Crystal  Case  Functional  Remark  ¹¹⁵In quadrupolar coupling constant C_Q [MHz]  Quadrupolar asymmetry parameter ηQ
indium zinc oxide (amorphous, 1 In per 2 Zn)  In atom (bonded to 5 O and 1 H; to 5 O without the defect; 2.04 Å from the defect) at interstitial H (charge -1; as H on metal; nearest metals In at 1.9 Å, In at 2.0 Å, Zn at 2.8 Å, In at 2.9 Å and Zn at 3.1 Å)  r²SCAN  such values missed their lab check, which had only other elements; a learned potential made the glass; usually not the lowest form at this charge  162  0.80